| Compound | Symmetry | Case | Method | Remark | Result |
|---|---|---|---|---|---|
| CSi | F$\bar{4}$3m | Ni_Si at the Si core of the 90° Shockley partial dislocation, Burgers vector 1/6⟨112⟩, line along ⟨110⟩, glide plane (111), core structure: glide set, with the double-period reconstruction, one defect per 12.3 Å of line | HSE06 on r2SCAN geometries | not checked against measurements | stable q (core site, E$_{F}$ − E$_{V}$ = E$_{g}$/2) 0.00 e; ground-state charge of the defect in bulk material away from the dislocation, E$_{F}$ at the middle of the band gap -1 e; Fermi level above the bulk VBM at which the defect at the core changes between charge states +2 and 0 0.96 eV; Fermi level above the bulk VBM at which the defect at the core changes between charge states 0 and -1 1.61 eV; bulk defect level (+2/+1) above E$_{v}$ 0.06 eV; bulk defect level (+1/0) above E$_{v}$ 0.50 eV |
| Si | Fd$\bar{3}$m | S dopant on the Si lattice site at the Shockley partial with 90° between its line and Burgers vector, Burgers vector 1/6⟨112⟩, line along ⟨110⟩, glide plane (111), core structure: glide set, with the double-period reconstruction, one defect per 15.4 Å of line | HSE06 on r2SCAN geometries | not checked against measurements | stable q (core site, E$_{F}$ − E$_{V}$ = E$_{g}$/2) 0.00 e; ground-state charge of the defect in bulk material away from the dislocation, E$_{F}$ at the middle of the band gap 1 e; Fermi level above the bulk VBM at which the defect at the core changes between charge states +2 and 0 0.14 eV; bulk defect level (+2/+1) above E$_{v}$ 0.55 eV; bulk defect level (+1/0) above E$_{v}$ 0.92 eV |
| AsGa | F$\bar{4}$3m | substitutional Cd on the Ga site at the As-core 90° Shockley partial, Burgers vector 1/6⟨112⟩, line along ⟨110⟩, glide plane (111), core structure: glide set, with the double-period reconstruction, one defect per 16.0 Å of line | HSE06 on r2SCAN geometries | not checked against measurements | stable q (core site, E$_{F}$ − E$_{V}$ = E$_{g}$/2) -1 e; ground-state charge of the defect in bulk material away from the dislocation, E$_{F}$ at the middle of the band gap -1 e |
| Ge | Fd-3m | interstitial Li at the perfect screw dislocation, Burgers vector 1/2⟨110⟩, line along ⟨110⟩, core structure: glide set, reconstructed with a double period, one defect per 16.1 Å of line | HSE06 on r2SCAN geometries | not checked against measurements; an electronic state is unsure | most stable charge state at the dislocation core with the Fermi level 48% of the way up the gap 1 e; most stable charge state in the bulk with the Fermi level 48% of the way up the gap 1 e |